Computed values

low-cristobalite SiO2(101) carrying 4.9 single (Q³) SiOH groups per 100 Å², reaction O-Ta(NMe2)4* → O-TaH(NMe2)3* + MeN=CH2 (β-hydride elimination; following O-H* + Ta(NMe2)5 → O-Ta(NMe2)4* + HNMe2; the grafted Ta is bonded to one O of the surface), 1.63 nm² cell by RPBE//r²SCAN+rVV10 (remark: not checked against measurements; a lower path may exist; the saddle may be that of another motion) => Ea 1.82 eV, reverse activation barrier Ea,r with respect to the adsorbed products 0.12 eV, overall ΔE‡ including the desorption step (greatest rise from any state to any that follows it) 1.82 eV
(111) surface of germanium with one Br atop every top-layer Ge atom, etch step Cl2(g) → Cl (on a further Br) + Cl (on a further Ge), with the surface's Ge-Br parted, which frees BrCl (the first reaction of Cl2 near the Ge-Ge back bond of (*Ge)3GeBr), 1.25 nm² cell by HSE06-D3(BJ)//r²SCAN+rVV10 (remark: r2SCAN+rVV10 missed its lab check on barriers; another bond may react more easily) => intrinsic activation energy (relative to the adsorbed reactant) 2.58 eV, apparent activation barrier relative to the separated reactants 2.39 eV, transition-state energy relative to the final state, ETS − EFS 2.86 eV, overall activation energy, taken as the largest climb from any state to a later one 2.58 eV
Si(110):H (1 H per top Si), etch step (*Si)(*SiH)2Si(CH3) + H2O(g) → (*Si)(*SiH)Si(CH3)(OH) + *SiH2 (H2O breaking the Si-Si chain bond), 1.25 nm² cell by HSE06-D3(BJ)//r²SCAN+rVV10 with a CCSD(T) cluster correction (remark: r2SCAN+rVV10 missed its lab check on barriers) => energy barrier from the adsorbed reactants to the transition state 2.84 eV, transition state energy ETS referenced to the free reactants 2.69 eV, back-reaction barrier 1.99 eV